First-principles data

r2SCAN+rVV10 predicts that CaTi2O5 in Pbam has a rigidity modulus of 71 GPa and a modulus of elasticity of 183 GPa.

DFT (r2SCAN) predicts that BaMg5As4 in P-3m1 has a rigidity modulus of 28 GPa and a modulus of elasticity of 71 GPa.

DFT (r2SCAN) gives Li2MnSiS4 in I-4 a rigidity modulus of 19 GPa and a modulus of elasticity of 50 GPa.

r2SCAN+rVV10 predicts that Ge4SiSe6 in Cc has a rigidity modulus of 7 GPa and a modulus of elasticity of 18 GPa.

DFT (r2SCAN) predicts that La4RhO7 in C2/m has a rigidity modulus of 53 GPa and a modulus of elasticity of 139 GPa.

r2SCAN+rVV10 gives Y4AuTe3 in Cmmm a rigidity modulus of 31 GPa and a modulus of elasticity of 79 GPa.

DFT (r2SCAN) predicts that ScNiIrSi3 in I4/mmm has a rigidity modulus of 53 GPa and a modulus of elasticity of 143 GPa.

r2SCAN+rVV10 predicts that K2PtCl6-type cesium hexachlorotechnetate(IV) has a rigidity modulus of 9 GPa and a modulus of elasticity of 22 GPa.

DFT (r2SCAN) predicts that Ga2MoO6 in P42/mnm has a rigidity modulus of 104 GPa and a modulus of elasticity of 269 GPa.

DFT (LDA) predicts that Ba4Sr8Ca in R-3m has a rigidity modulus of 7 GPa and a modulus of elasticity of 17 GPa.

DFT (r2SCAN) predicts that Ni3InSn2 in P6/mmm has a rigidity modulus of 59 GPa and a modulus of elasticity of 153 GPa.

DFT (r2SCAN) gives MgAl2Ge2 in P-3m1 a rigidity modulus of 38 GPa and a modulus of elasticity of 96 GPa.

r2SCAN+rVV10 predicts that ZnInGaO4 (IGZO) in R3m has a rigidity modulus of 63 GPa and a modulus of elasticity of 169 GPa.

DFT (r2SCAN) predicts that mayenite electride (C12A7:e-) has a rigidity modulus of 54 GPa and a modulus of elasticity of 138 GPa.

r2SCAN+rVV10 predicts that antifluorite Li2Te in Fm-3m has a rigidity modulus of 20 GPa and a modulus of elasticity of 49 GPa.

DFT (r2SCAN) gives Pr12MgNi6 in Im-3 a rigidity modulus of 18 GPa and a modulus of elasticity of 48 GPa.

DFT (r2SCAN) predicts that CuZr2S4 in Fd-3m has a rigidity modulus of 34 GPa and a modulus of elasticity of 91 GPa.

DFT (r2SCAN) gives TiWTc2 in Fm-3m a rigidity modulus of 141 GPa and a modulus of elasticity of 361 GPa.

r2SCAN+rVV10 gives ordered InTe0.75Se0.25 in P2/c a rigidity modulus of 16 GPa and a modulus of elasticity of 44 GPa.

DFT (PBEsol) gives Ag2Pd14Te9 in I4/m a rigidity modulus of 38 GPa and a modulus of elasticity of 102 GPa.

r2SCAN+rVV10 gives Sc3Te2Se2 in C2/m a rigidity modulus of 37 GPa and a modulus of elasticity of 92 GPa.

DFT (r2SCAN) gives AgTa2Te4 in Pm a rigidity modulus of 25 GPa and a modulus of elasticity of 65 GPa.

r2SCAN+U predicts that CuHgMn2O6 in P1 has a rigidity modulus of 37 GPa and a modulus of elasticity of 103 GPa.

DFT (r2SCAN) predicts that HgTeO3 in P-1 has a rigidity modulus of 17 GPa and a modulus of elasticity of 42 GPa.

DFT (r2SCAN) gives CaHf15O31 in P1 a rigidity modulus of 94 GPa and a modulus of elasticity of 245 GPa.

r2SCAN+rVV10 predicts that GaAlS3 in Cc has a rigidity modulus of 27 GPa and a modulus of elasticity of 67 GPa.

DFT (r2SCAN) predicts that TiVSnC in P6_3mc has a rigidity modulus of 89 GPa and a modulus of elasticity of 223 GPa.

DFT (r2SCAN) predicts that MnPt7Ge2 in I4/mmm has a rigidity modulus of 63 GPa and a modulus of elasticity of 171 GPa.

DFT (PBEsol) gives MgPd5Te in P4/mmm a rigidity modulus of 55 GPa and a modulus of elasticity of 146 GPa.

DFT (r2SCAN) predicts that MgTi4N5 in Immm has a rigidity modulus of 200.9 GPa and a modulus of elasticity of 482 GPa.

r2SCAN+rVV10 gives Lu2MgSe4 in Fd-3m a rigidity modulus of 22 GPa and a modulus of elasticity of 60 GPa.

DFT (r2SCAN) predicts that Co3AlSi5 in Imm2 has a rigidity modulus of 61 GPa and a modulus of elasticity of 165 GPa.